Crystal, Symmetry, Case, Theory, Drude plasma frequency [eV]
InAg2Mg2, "R3m, #160", "wavelength: 300, thickness: 10", "PBEsol, from the optical spectrum", 6.41
InLiI, "P-1, #2", "wavelength: 633, thickness: 10", "r2SCAN+rVV10, from the optical spectrum", 4.80
NbTiSe3S3, "Pm, #6", "wavelength: 633, thickness: 10", "r2SCAN, from the optical spectrum", 4.42
Al6Pt3Li2, "P-3m1, #164", "wavelength: 633, thickness: 10", "PBEsol, from the optical spectrum", 6.59
TcNaO3, "Pm-3m, #221", -, "r2SCAN, from the optical spectrum", 4.28
Li2Sb, "P-62m, #189", "wavelength: 555, thickness: 10", "PBEsol, from the optical spectrum", 4.97
Cr3C2, Cmcm, "wavelength: 633, thickness: 10", "PBEsol, from the optical spectrum", 3.81
In8CdNi2, "Cmmm, #65", -, "r2SCAN, from the optical spectrum", 3.65
RuTaSi, "Pnma, #62", -, "r2SCAN, from the optical spectrum", 3.19
GaNb3B5, "P-62m, #189", -, "r2SCAN, from the optical spectrum", 5.40
LuSbTe, P4/nmm, -, "r2SCAN+rVV10, from the optical spectrum", 4.45
Au2Zn2Sn, I4/mmm, -, "r2SCAN, from the optical spectrum", 6.95